Computed values

Crystal	Space group	Method	Remark	Magnetic moment [μB/atom]
CrLaLi$_{3}$N$_{3}$	P$\bar{3}$1m	r²SCAN	-	0.00
NaH$_{2}$IO$_{5}$	P$\bar{1}$	r2SCAN+rVV10	-	0.00
BiCuK$_{2}$	Cmcm	r2SCAN+rVV10	-	0.00
V$_{2}$HfLi$_{2}$O$_{5}$	C2/m	r²SCAN	-	0.00
BaLu2O4	P21/m	r²SCAN	-	0.00
Cd$_{2}$HgF$_{6}$	I4/mmm	HSE	-	0.00
Ba2SrIrO6	Fm-3m	r²SCAN	-	0.00
Cd$_{4}$SrK	Imm2	r²SCAN	-	0.00
K2CaCdAs2	Ibam	HSEsol	-	0.00
CaCu5-type YCu5	P6/mmm	r²SCAN	-	0.00
Co$_{3}$Mn$_{3}$BP$_{2}$	P$\bar{6}$2m	r²SCAN	-	1.31
Mn$_{3}$Cd$_{2}$O$_{8}$	C2/m	r2SCAN+U	the magnetic order is undecided	0.69
Cr$_{5}$RbTe$_{2}$Se$_{6}$	C2/m	r²SCAN	-	1.07
FeLi$_{3}$O$_{4}$	Pmn2$_{1}$	GGA-PBE	-	0.00
La2Co7O2S8	P-4m2	r²SCAN	-	0.00
SnSc$_{2}$F$_{8}$	Cmc2$_{1}$	r2SCAN+rVV10	-	0.00